Calculated properties

## rutile germanium dioxide, vanadium dopant on a germanium site, charge 0, spin 1/2, about D2h symmetry, nucleus: Ge with 6 O at 1.87 to 1.91 Å, 3.44 Å from the atom with the most spin, mean of 4 alike
HSE06 results
remark: the isotropic part lacks core polarization
smallest-magnitude principal value of the ⁷³Ge hyperfine tensor: -0.68 MHz
intermediate-magnitude principal value of the ⁷³Ge hyperfine tensor: -0.69 MHz
largest-magnitude principal value of the ⁷³Ge hyperfine tensor: -0.87 MHz